First-principles data

* BaAg (Pnma): r2SCAN meta-GGA total e–ph coupling constant 0.30, partial λ of the lowest three phonon branches relative to λ_tot 23 %, superconducting critical temperature T_c 0.00 K, T_c^aniso 0.00 K, renormalized Sommerfeld coefficient γ_0(1 + λ_ep) 4.1 mJ/(K² mol of formula units), spin-summed density of states at the Fermi energy 0.67 per eV per atom